Q: What does DD-PBE0 on HSE06 geometries give for Si on Al's site next to interstitial O in alpha-Al2O3 [R-3c] (charge 0, spin 1/2, about C1 symmetry, nucleus: O with 3 Al at 1.85 to 2.16 Å and 2 O at 1.89 to 2.08 Å, part of the defect and with the most spin) (remark: this charge is never the stable one)?
A: The isotropic ¹⁷O hyperfine coupling a is -78.9 MHz, the axial ¹⁷O hyperfine coupling b (A∥ = a + 2b) is -87.4 MHz, the quadrupole coupling eQVzz/h of ¹⁷O is -7.40 MHz and the net spin on the atom (in its Voronoi cell) is 0.494 electrons.

Q: What does r2SCAN on r2SCAN+rVV10 geometries give for a Cl atom (in Cl5Si2; bonded to Si; one of 5 alike) of the adsorbed product of the step O-H* + Si2Cl6 → O-Si(SiCl3)Cl2* + HCl (SiCl3 = trichlorosilyl) on (0001) surface of α-quartz (SiO2) with 9.7 geminal silanol groups per nm² (coverage 0.70 per nm²) (remark: the product may have lower forms)?
A: The Bader charge of Cl (ground state) is -0.73 e, the Bader charge of Cl (with the core hole, counting its charge) is 0.03 e, the adsorbate's gain of Bader electrons with the core hole (which overstates the charge transfer) is 0.08 and the range of the initial-state Cl 2p3/2 shifts over the like atoms (highest less lowest) is 0.07 eV.

Q: What does LAK with a full core hole on r2SCAN geometries give for an O atom (neighbours Ga at 1.84 Å (which has 4 O), Ga at 1.90 Å (5 O), Ga at 1.98 Å (6 O)) in amorphous oxide of In and Ga in the atomic ratio 1:5 (defect-free, quenched sample 1, 1 eV broadening, energy scale calibrated to ZnO's measured peak) (remark: not checked against measurements; a learned potential made the glass)?
A: The peak cross-section of the O K-edge absorption (1st of 3 peaks) is 0.94 Mb, the peak cross-section of the O K-edge absorption (2nd of 3 peaks) is 0.75 Mb and the peak cross-section of the O K-edge absorption (3rd of 3 peaks) is 0.78 Mb.

Q: What does HISS give for interstitial H near the interface of HfO2 on GaAs(110) (0.0 Å into the GaAs from interface 2, the lower (110) face of GaAs against HfO2, bonded to 1 H at charge +1, bonded to 1 Hf at charge -1, Fermi level at the VBM of GaAs, against H2 molecules) (remark: one site in one model; the defect moves or rebonds away from this site; not checked against measurements)?
A: The formation energy (charge +1) is -0.29 eV and the formation energy (charge 0) is 1.20 eV.

Task: estimate the LAK on r2SCAN geometries result for an O atom (bonded to 3 In and 1 Zn at 2.01 to 2.35 Å) in amorphous oxide of In and Zn in the atomic ratio 2:1 (defect-free, quenched sample 5) (remark: such values missed their lab check; a learned potential made the glass).
Answer: quadrupole coupling C_Q of ¹⁷O 2.39 MHz

Q: What does DFT (r2SCAN) give for Si-doped AlP (F-43m, 3.8×10²⁰ cm⁻³, 1.56% of P sites substituted) (periodic array of neutral dopants, at the undoped r2SCAN lattice, site symmetry -43m) (remark: not checked against measurements; another form is close in energy, and other methods may prefer it)?
A: The mean nearest-neighbor distance of Si is 2.425 Å, the displacement of Si from the lattice site is 0.00 Å, the magnetic moment per dopant is 0.97 μB, the mean nearest-neighbor distance of the replaced atom in the undoped host is 2.372 Å, the mean linear lattice strain if the cell were freed is 0.077 % and the linear lattice strain per dopant density is 2.02 Å³.

Q: What does HSE06-D3(BJ)//r2SCAN+rVV10 give for the etch step (*Ge)2(*GeF)GeF + NH3(g) → (*Ge)2(*GeF)Ge(NH2) + HF(g) (NH3 replacing F) on (2×1)-reconstructed Ge(100) surface with each dimer atom capped by a single F (1.28 nm² cell) (remark: not checked against measurements)?
A: The adsorption energy before reaction (negative if bound) is -0.80 eV, the reaction energy (from the separated reactants to the separated products) is 0.15 eV, the reaction energy (from the separated reactants to the separated products, at the best site found) is 0.09 eV, the reaction energy (from the separated reactants to the adsorbed products, before desorption) is -0.42 eV and the desorption energy of the gaseous product is 0.57 eV.

Task: estimate the hybrid DFT (HSE06) result for the Br_O defect in cubic scandium(III) oxide (remark: the host's gap may be too narrow; this method missed its lab check).
Answer: transition level above valence band (+1/0) 5.01 eV, transition level below conduction band (+1/0) 0.71 eV, transition level above valence band (0/-1) 5.32 eV and transition level below conduction band (0/-1) 0.40 eV

Q: What does rev-vdW-DF2 give for SiH3SiH2SiH2 adsorbed on the silicon-terminated (112) face of tetragonal WSi2 already carrying 9.6 silicon adatoms per square nanometer (1.24 nm² cell) (remark: this method missed its lab check on clean surfaces; the surface itself rearranges)?
A: The formation energy (against SiH4(g) and H2(g)) is -1.09 eV and the change in adsorption energy from the clean surface (positive if weaker) is -0.02 eV.

Q: What does ωB97X-D3(BJ) give for gaseous La(vinyl)3⁻ (doublet, anion of: trivinyllanthanum)?
A: The zero-point energy is 3.248 eV.

Task: estimate the DFT (PBEsol) result for In-doped rutile TiO2 with 1 In replacing Ti and 1 interstitial H per 16 formula units (lowest arrangement found, stress-free, space group P1, the ideal rutile cell's axes a ≤ b) (remark: not checked against measurements; the rutile cell can't hold a distortion that may lower it).
Answer: lattice constant a 4.587 Å, lattice constant b 4.663 Å, lattice constant c 2.965 Å, volume per formula unit 31.70 Å³ and largest deviation of a cell angle from 90° 0.6 degrees

Task: estimate the LAK on r2SCAN geometries result for Ta-substituted rutile GeO2 (P42/mnm) ([Ta] = 1.5×10²¹ cm⁻³, 4.17% of Ge sites) (periodic array of neutral dopants, at the undoped r2SCAN lattice, no spin-orbit coupling) (remark: not checked against measurements).
Answer: magnetic moment per dopant 0.97 μB, magnetic moment on Ta 0.68 μB and magnetic moment on Ta's neighbors -0.05 μB